The (100) surface of ScHf2Si2 (P4/mbm) (10.5 Å film) was studied in DFT (r2SCAN), where its density of states within about 0.2 eV of the Fermi level equals 0.940 states/eV per atom.

Within PET-OMAD-S (machine-learned potential), the Ga_Al^× defect in AlGa2As3 (P2_1) (72-atom cell, chemical potentials of the pure elements) is found to have a formation energy of 0.22 eV.

Within r²SCAN+D4, the H_O defect in delafossite CuLaO2 (1 in every 16 substituted) (remark: doubtful) is found to have a net spin moment of the cell of 0.384 μB and a largest spin moment on one atom of 0.012 μB.

The (110) surface of Ba2Ca3Ag2 (C2/m) (12.6 Å film) was studied in MS0 (remark: doubtful: it includes the strain energy of another functional's geometry), where its surface energy equals 0.50 J/m².

Hg2Cd3S2Te3 (Cm) was studied in DFT (PBEsol), where its volume equals 30.4 Å³ per atom.

Within TM, the V_Zn^× defect (site 3 of 4) in Zn8LaCa3 (P3) (36 atoms/cell) is found to have a density of states within about 0.4 eV of the Fermi level of 0.511 states/eV per atom.

The V_In^× defect (6-fold site) in In4CuPd2 (R-3m) (28-atom cell, chemical potentials of the pure elements) was studied in DFT (r2SCAN), where its formation energy equals 2.05 eV.

Within hybrid DFT (HSE06), the Ge_S^× defect (site 3 of 3) in a sheet of InGeS3 (30 atoms/cell) (remark: doubtful) is found to have an electron affinity of 4.45 eV.

The Cl_S defect (site 3 of 5) in a sheet of Ti2Hf3S10 (1 in every 20 substituted) was studied in DFT (r2SCAN), where its lattice constant a equals 3.572 Å, its lattice constant b equals 15.54 Å, its height between the outermost atoms equals 2.982 Å, its mean distance from the doped site to its 3 nearest neighbours equals 2.589 Å and its change in area per atom equals 0.172 %.

Pd4Zr3As4 (I-42m) was studied in PET-MAD-S 1.6 (machine-learned potential), where its formation energy equals -0.81 eV per atom.

Mo substituting for As in NaMgAsO4 (I-4) (1 in 5) was studied in DFT (PBEsol), where its net spin moment of the cell equals 0.926 μB.

Within DFT (PBEsol), the (010) surface of Pb5S4Te (Immm) (12.1 Å film) is found to have an ionization energy of 4.38 eV.

Within DFT-LDA, the S_Pd^× defect in PdGeS (Pca2_1) (24-atom cell, chemical potentials of the pure elements) (remark: doubtful: it includes the strain energy of another functional's geometry) is found to have a formation energy of 0.97 eV.

Within DFT-LDA, Pd3Co4 (P3m1) is found to have a density of states within about 0.4 eV of the Fermi level of 1.132 states/eV per atom, a spin polarisation near the Fermi level of -62.97 % and a largest spin moment on one atom of 1.924 μB.

The Au_Cs^× defect (site 1 of 3) in Au2RbCs3P2 (Pm) (32 atoms/cell) was studied in WC, where its calculated widest gap near the Fermi level equals 0.781 eV and its calculated gap between filled and empty levels equals 0.781 eV.

Within rev-vdW-DF2, the As_Se defect (site 2 of 3) in Nb2PdSe6 (C2/m) (1 in every 30 substituted) is found to have a density of states within about 0.4 eV of the Fermi level of 0.272 states/eV per atom.